r²SCAN+rVV10 gives an unsupported (110) nanosheet comprising 8 cationic layers of m-ZrO2 (P21/c) (exchange of one O for 2 F on both faces, 3 per face per 39 Å² cell) (remark: not checked against measurements) a mean bond length in cation layer 1 (counted from the surface, mean of both faces) of 2.064 Å, a mean bond length in cation layer 2 (counted from the surface, mean of both faces) of 2.146 Å, a mean bond length in cation layer 3 (counted from the surface, mean of both faces) of 2.138 Å and a mean bond length in cation layer 4 (counted from the surface, mean of both faces) of 2.143 Å. r²SCAN+rVV10 gives a substrate-free HfO2 film 6 cation layers thick, cut parallel to the (001) plane of the tetragonal P42/nmc crystal (indexing cell 3.6 Å × 3.6 Å × 5.2 Å, O-to-NH substitution density of 1 per 25 Å² per side) (remark: not checked against measurements; it may have no barrier to the lower form; only metastable) a mean bond length in cation layer 1 (counted from the surface, mean of both faces) of 2.068 Å, a mean bond length in cation layer 2 (counted from the surface, mean of both faces) of 2.115 Å and a mean bond length in cation layer 3 (counted from the surface, mean of both faces) of 2.128 Å. r²SCAN+rVV10 predicts that a substrate-free Hf0.5Zr0.5O2 film 8 cation layers thick, cut parallel to the (112) plane of the tetragonal P42/nmc crystal (indexing cell: 3.6 × 3.6 × 5.2 Å, cation order: alternating Hf/Zr planes, adsorbates: none) (remark: not checked against measurements; the film left that phase as it relaxed, and what it became depends on the search) has a mean bond length in cation layer 1 (counted from the surface, mean of both faces) of 2.068 Å, a mean bond length in cation layer 2 (counted from the surface, mean of both faces) of 2.130 Å, a mean bond length in cation layer 3 (counted from the surface, mean of both faces) of 2.133 Å and a mean bond length in cation layer 4 (counted from the surface, mean of both faces) of 2.138 Å.